r²SCAN on HSE06 geometries predicts that Au on Ga's site in InGaZnO4 (P2/m) (Ga and Zn ordered in rows, charge +1, spin 1/2, about Cs symmetry, nucleus: Au with 5 O at 1.98 to 2.24 Å, part of the defect, 2.24 Å from the atom with the most spin) has a net spin within the atom's Voronoi cell of 0.246 electrons.